Computed values

Task: estimate the HSE06 result for Cd₄LaY (space group F4̄3m, #216).
Answer: formation enthalpy -0.36 eV/atom

Q: What does PBEsol give for AgAl (space group Pmmn, #59)?
A: The unit-cell edge length a is 3.038 angstrom, the b-axis length is 3.885 angstrom, the c-axis lattice parameter is 5.452 angstrom, the D_calc is 6.960 g/cm^3 and the mean nearest-neighbor separation is 2.697 angstrom.